First-principles data

r2SCAN meta-GGA run on NdRhGe3(110) slab in I4mm, No. 107 finished: surface formation energy = 1.13 J m-2